Simulation summary

NiV2O6 (space group P21/c) by r2SCANh -> E_form -2.28 eV/atom
WZ GaAs by r2SCAN+rVV10 -> bulk modulus 75 GPa; vs experiment: GaAs (zincblende, F-43m): bulk modulus 75.5 GPa (300 K)
HfSnO4 (space group Cmmm), temperature: 300, grain: 20, mass of: Sn, mass: 178.5 by Boltzmann equation in PET-MAD, on a structure that the potential relaxed and DFT didn't, with Sn's mass set to 178.5 -> mean phonon thermal conductivity at 300 K from ML-potential Boltzmann transport with mass substitution on one element 32.51 W/m-K, lattice thermal conductivity along the most conductive direction at 300 K from the Boltzmann transport equation (machine-learned potential, atomic mass of one element changed) 43.72 W/m-K, lattice thermal conductivity along the least conductive direction at 300 K (BTE, machine-learned potential, atomic mass of one element changed) 26.67 W/m-K, κL,max/κL,min at 300 K with the mass of one element altered (MLIP, BTE) 1.64, mean lattice thermal conductivity κl at 300 K from Boltzmann transport using an ML potential, with all elements monoisotopic and one assigned a different mass 33.51 W/m-K, mean relative phonon linewidth at 300 K (BTE, machine-learning potential, one element's mass changed) 1.04 %
Mg2Ti3O8 (space group P4332) by PBE0, of the electrons alone, at long wavelengths -> birefringence 0.000, n 1.974
Y3NiRh2(10-10) surface (space group P-3m1), NSP calculation by r2SCAN meta-GGA -> workfunction 3.06 eV
CaAgBi (space group P63mc) by r2SCAN+rVV10 -> E_form -0.65 eV/atom
V2CP MAX phase (space group P63/mmc) by DFT (PBEsol) -> net magnetic moment μ 0.00 μB per atom
AgCu3O2 (space group R-3m), temperature: 600, bands: hse06, carriers: electrons, doping: 19 by strained cells' levels (r2SCAN, without spin-orbit coupling) -> electron DP constant 4.2 eV
PbLa2Ti4O12 (space group Amm2) by HSE06, of the electrons alone, at long wavelengths -> birefringence 0.053, n 2.320
Sc4B4CO (space group R3m) by r2SCAN meta-GGA -> lowest principal value of ρe-ph at 300 K from the r2SCAN functional 21.46 μΩ-cm, resistivity anisotropy ρ_max/ρ_min (r2SCAN) 2.80, electrical resistivity due to phonon scattering at 77 K, calculated with Ziman's formula and the r2SCAN functional 0.89 μΩ-cm, temperature coefficient of the phonon-limited resistivity at 300 K in r2SCAN 0.518 % per K, electron transport lifetime τtr at 300 K (Drude model, r2SCAN) 15.3 fs, ħω_p (r²SCAN) 3.42 eV
NiV2O5 (space group Cmcm) by r2SCAN+U -> volume 12.4 Å^3/atom
Sc9Os3C11 (space group Cm) by a learned potential, on a structure that the potential relaxed and DFT didn't -> MLIP-relaxed volume (no DFT relaxation) 11.86 Å^3/atom, formation energy from a machine-learning potential on its own relaxed structure without DFT relaxation -0.489 eV/atom, MLP-predicted formation energy with respect to competing phases for a structure relaxed by the MLP only, without DFT 45 meV/atom